{"compound": "In₆O₁₂W", "space_group": "R3̄", "method": "perturbation theory (r2SCAN)", "electronic relative permittivity εel provided to AMSET": 4.8}
{"compound": "Se₃SnTl", "space_group": "P1̄", "method": "perturbation theory (r2SCAN)", "electronic relative permittivity εel provided to AMSET": 9.2}
{"compound": "Au₄O₄Sn", "space_group": "P4₂/n", "method": "perturbation theory (r2SCAN)", "electronic relative permittivity εel provided to AMSET": 8.1}
{"compound": "Al₂BiP", "space_group": "I4̄2d", "method": "perturbation theory (r2SCAN)", "electronic relative permittivity εel provided to AMSET": 10.6}
{"compound": "Ag₃As₂CsK₂", "space_group": "R3̄m", "method": "perturbation theory (r2SCAN)", "electronic relative permittivity εel provided to AMSET": 7.3}
{"compound": "CdHg₂S₄Zn", "space_group": "I4̄", "system": "temperature: 600, bands: hse06, carriers: electrons, doping: 19", "method": "perturbation theory (r2SCAN)", "electronic relative permittivity εel provided to AMSET": 7.2}
{"compound": "BaCuS₃Sc", "space_group": "Cmcm", "method": "perturbation theory (r2SCAN)", "electronic relative permittivity εel provided to AMSET": 6.9}
{"compound": "LuZnGaO4", "space_group": "P2/m", "system": "temperature: 600, bands: hse06, carriers: holes, doping: 19", "method": "perturbation theory (r2SCAN)", "electronic relative permittivity εel provided to AMSET": 3.9}
{"compound": "AsCdInS", "space_group": "R3m", "method": "perturbation theory (r2SCAN)", "electronic relative permittivity εel provided to AMSET": 8.5}
{"compound": "BaMgO₂", "space_group": "P3₁21", "method": "perturbation theory (r2SCAN)", "electronic relative permittivity εel provided to AMSET": 3.4}
{"compound": "O₂₀Sn₉Ti", "space_group": "C2/m", "method": "perturbation theory (r2SCAN)", "electronic relative permittivity εel provided to AMSET": 4.3}
{"compound": "In₅P₃S₃", "space_group": "Cm", "system": "temperature: 900, bands: hse06, carriers: electrons, doping: 19", "method": "perturbation theory (r2SCAN)", "electronic relative permittivity εel provided to AMSET": 7.3}
{"compound": "AgCuMgSiTe₄", "space_group": "I4̄", "method": "perturbation theory (r2SCAN)", "electronic relative permittivity εel provided to AMSET": 8.7}
{"compound": "Ag₂BeS₄Sn", "space_group": "I4̄2m", "method": "perturbation theory (r2SCAN)", "electronic relative permittivity εel provided to AMSET": 6.7}
{"compound": "AgKSe", "space_group": "P4/nmm", "method": "perturbation theory (r2SCAN)", "electronic relative permittivity εel provided to AMSET": 5.5}
{"compound": "cadmium diphosphide", "space_group": "I4₁22", "method": "perturbation theory (r2SCAN)", "electronic relative permittivity εel provided to AMSET": 10.0}
{"compound": "MgO₃Zn₂", "space_group": "Cmc2₁", "method": "perturbation theory (r2SCAN)", "electronic relative permittivity εel provided to AMSET": 3.6}
{"compound": "Cd₂MgTe₃", "space_group": "Imm2", "system": "temperature: 600, bands: hse06, carriers: electrons, doping: 19", "method": "perturbation theory (r2SCAN)", "electronic relative permittivity εel provided to AMSET": 6.4}
{"compound": "ottemannite Sn2S3", "space_group": "Pnma", "system": "temperature: 300, bands: hse06, carriers: electrons, doping: 19", "method": "perturbation theory (r2SCAN)", "electronic relative permittivity εel provided to AMSET": 8.6}
{"compound": "Ga₄Sb₂SnTe", "space_group": "I4̄", "system": "temperature: 600, bands: hse06, carriers: electrons, doping: 19", "method": "perturbation theory (r2SCAN)", "electronic relative permittivity εel provided to AMSET": 15.8}
{"compound": "In₂Se₆Zn₃", "space_group": "R3", "method": "perturbation theory (r2SCAN)", "electronic relative permittivity εel provided to AMSET": 6.6}
{"compound": "AgInSeTe", "space_group": "Cc", "method": "perturbation theory (r2SCAN)", "electronic relative permittivity εel provided to AMSET": 9.2}
{"compound": "S₃SeZn₄", "space_group": "Pmm2", "system": "temperature: 600, bands: hse06, carriers: holes, doping: 19", "method": "perturbation theory (r2SCAN)", "electronic relative permittivity εel provided to AMSET": 5.7}
{"compound": "GaPSZn", "space_group": "R3m", "method": "perturbation theory (r2SCAN)", "electronic relative permittivity εel provided to AMSET": 7.3}